Ba24Mo8O47S (P1); HSEsol; cell volume per atom: 16.0 Å3/atom
orthorhombic LiVMoS4 (Pmma, #51); r2SCAN; cell volume per atom: 16.6 Å3/atom
hexagonal Mg3WN4 (P63mc, #186); HSE06; cell volume per atom: 12.8 Å3/atom
rhombohedral SrTh13RuS13 (R3, #146); r2SCAN+rVV10; cell volume per atom: 23.6 Å3/atom
Bi2O2Te (I4/mmm); r2SCAN+rVV10; cell volume per atom: 20.0 Å3/atom
monoclinic AgTiF7 (P2/c, #13); r2SCAN+rVV10; cell volume per atom: 14.7 Å3/atom
orthorhombic Y2Al25N27 (F222, #22); r2SCAN; cell volume per atom: 10.9 Å3/atom
monoclinic CsGaSe2 (C2/c, #15); r2SCAN; cell volume per atom: 35.0 Å3/atom